{"compound": "BaCdP", "space_group": "C2/m, no. 12", "method": "r2SCAN+rVV10", "number of electrons in occupied 5p states per Ba atom": 6.0, "occupied Ba 5p band centre relative to the VBM [eV]": -13.62, "number of electrons in occupied 4d states per Cd atom": 10, "occupied Cd 4d band centre relative to the VBM [eV]": -8.77, "number of electrons in occupied 3p states per P atom": 4.8, "occupied P 3p band centre relative to the VBM [eV]": -2.01}
{"compound": "PbICl", "space_group": "Pnma, no. 62", "method": "r2SCAN+rVV10", "number of electrons in occupied 6s states per Pb atom": 2.0, "occupied Pb 6s band centre relative to the VBM [eV]": -6.63, "number of electrons in occupied 6p states per Pb atom": 1.4, "number of electrons in occupied 5p states per I atom": 5.3, "occupied I 5p band centre relative to the VBM [eV]": -1.00, "number of electrons in occupied 3p states per Cl atom": 5.5}
{"compound": "orthorhombic La₂CoO₄", "method": "r2SCAN+U", "number of electrons in occupied 5d states per La atom": 1.2, "occupied La 5d band centre relative to the VBM [eV]": -3.50, "number of electrons in occupied 4f states per La atom": 0.2, "occupied La 4f band centre relative to the VBM [eV]": -2.63, "number of electrons in occupied 3d states per Co atom": 7.2, "occupied Co 3d band centre relative to the VBM [eV]": -2.68}
{"compound": "1T-TiSe₂", "space_group": "P-3m1, no. 164", "method": "r2SCAN+rVV10", "number of electrons in occupied 3d states per Ti atom": 2.7, "occupied Ti 3d band center relative to the Fermi level [eV]": -3.00, "number of electrons in occupied 4p states per Se atom": 4.5, "occupied Se 4p band center relative to the Fermi level [eV]": -3.02}
{"compound": "ZrCoSn", "space_group": "Pnma, no. 62", "method": "r2SCAN", "number of electrons in occupied 4d states per Zr atom": 3.1, "occupied Zr 4d band center relative to the Fermi level [eV]": -2.14, "number of electrons in occupied 3d states per Co atom": 7.9, "occupied Co 3d band center relative to the Fermi level [eV]": -1.80, "number of electrons in occupied 5s states per Sn atom": 1.3, "occupied Sn 5s band center relative to the Fermi level [eV]": -8.22}
{"compound": "TlLa2NpO8", "space_group": "P2/m", "method": "r2SCAN", "number of electrons in occupied 2p states per O atom": 4.6, "occupied O 2p band centre relative to the VBM [eV]": -1.99}
{"compound": "CrRh₅Ga₄", "space_group": "Pmmm, no. 47", "method": "r2SCAN", "number of electrons in occupied 4p states per Ga atom": 2.1, "occupied Ga 4p band center relative to the Fermi level [eV]": -4.73}
{"compound": "Ca₆N₃Br₂F", "space_group": "P-3m1, no. 164", "method": "r2SCAN", "number of electrons in occupied 2p states per N atom": 4.9, "occupied N 2p band centre relative to the VBM [eV]": -0.40, "number of electrons in occupied 4p states per Br atom": 5.7, "occupied Br 4p band centre relative to the VBM [eV]": -3.90, "number of electrons in occupied 2p states per F atom": 5.8, "occupied F 2p band centre relative to the VBM [eV]": -5.98}
{"compound": "AlVO4", "space_group": "P-1", "method": "r2SCAN", "number of electrons in occupied 3p states per Al atom": 0.6, "occupied Al 3p band centre relative to the VBM [eV]": -3.94, "number of electrons in occupied 3d states per V atom": 2.9, "occupied V 3d band centre relative to the VBM [eV]": -3.27, "number of electrons in occupied 2p states per O atom": 4.9, "occupied O 2p band centre relative to the VBM [eV]": -2.43}
{"compound": "V6SnGe", "space_group": "Amm2", "method": "r2SCAN", "number of electrons in occupied 3d states per V atom": 4.0, "occupied V 3d band center relative to the Fermi level [eV]": -1.60, "number of electrons in occupied 5s states per Sn atom": 1.3, "occupied Sn 5s band center relative to the Fermi level [eV]": -8.71, "number of electrons in occupied 5p states per Sn atom": 3.2, "occupied Sn 5p band center relative to the Fermi level [eV]": -3.60}
{"compound": "Cu₁₁In₉", "space_group": "P2/m, no. 10", "method": "r2SCAN", "number of electrons in occupied 3d states per Cu atom": 9.7, "occupied Cu 3d band center relative to the Fermi level [eV]": -3.46, "number of electrons in occupied 5s states per In atom": 1.2, "occupied In 5s band center relative to the Fermi level [eV]": -5.99, "number of electrons in occupied 5p states per In atom": 2.4, "occupied In 5p band center relative to the Fermi level [eV]": -3.69}
{"compound": "MoFe₄Rh", "space_group": "F-43m, no. 216", "method": "r2SCAN", "number of electrons in occupied 4d states per Mo atom": 5.3, "occupied Mo 4d band center relative to the Fermi level [eV]": -2.72, "number of electrons in occupied 3d states per Fe atom": 6.7, "occupied Fe 3d band center relative to the Fermi level [eV]": -2.61, "number of electrons in occupied 4d states per Rh atom": 8.3, "occupied Rh 4d band center relative to the Fermi level [eV]": -2.67}